- monoclinic hafnium(IV) oxide (P21/c, no. 14), defect pair of an Al dopant on a Hf site and the Li interstitial (Al_Hf–Li_i), charge +1, spin 1/2, about C1 symmetry, nucleus: O with 3 Hf at 2.09 to 2.17 Å and 1 O at 2.17 Å, 2.17 Å from the atom with the most spin: hybrid DFT (HSE06) a_iso(¹⁷O) -71.9 MHz, ¹⁷O dipolar hyperfine coupling T (A∥ = a_iso + 2T) -73.2 MHz, electric quadrupole interaction constant eQV_zz/h of O-17 -6.29 MHz, electric field gradient asymmetry parameter 0.23, site spin magnetisation (Voronoi-cell integration) 0.442 electrons, s-orbital spin population in the atom's PAW sphere 0.012 electrons
- monoclinic ZrO2 (P21/c), Ca on Zr's site next to Cl on O's site, charge -2, spin 1/2, on the O site with 3 Zr at a mean 2.09 Å, about C1 symmetry, nucleus: O with 4 Zr at 2.16 to 2.29 Å, 3.75 Å from the atom with the most spin: PBEsol on HSE06 geometries a_iso(¹⁷O) -0.01 MHz, ¹⁷O dipolar hyperfine coupling T (A∥ = a_iso + 2T) -2.56 MHz, electric quadrupole interaction constant eQV_zz/h of O-17 -0.42 MHz, site spin magnetisation (Voronoi-cell integration) 0.025 electrons
- alpha-aluminum(III) oxide, defect pair of a Hf dopant on an Al site and a La dopant on an Al site (Hf_Al–La_Al), charge +2, spin 1/2, about C1 symmetry, nucleus: O with 4 Al at 1.85 to 1.97 Å, 2.58 Å from the atom with the most spin: DD-PBE0 on HSE06 geometries a_iso(¹⁷O) -3.69 MHz, ¹⁷O dipolar hyperfine coupling T (A∥ = a_iso + 2T) -4.27 MHz, electric quadrupole interaction constant eQV_zz/h of O-17 2.19 MHz, site spin magnetisation (Voronoi-cell integration) 0.021 electrons